First-principles data

Co2Ag3Cu3 (space group Amm2) (+3% [010]/[001] shear strain) was studied in MACE-MPA-0 (machine-learned potential), where its elastic strain energy equals 2.528 meV per atom and its τ equals 1.904 GPa.
MgZnBiSbN4 (space group Pc) (ε_biax = +1% in the (001) plane) was studied in PET-OMat-S (machine-learned potential), where its elastic strain energy equals 0.500 meV per atom and its mean biaxial stress (tension positive) equals 0.511 GPa.